r2SCAN+rVV10 predicts that a substrate-free HfO2 film 2 cation layers thick, cut parallel to the (100) plane of the monoclinic P21/c crystal (clean slab) (remark: this method missed its lab check) has a change from the bulk in the spacing between cation layers 1 and 2 (counted from the surface, mean of both faces) of -6.8 %.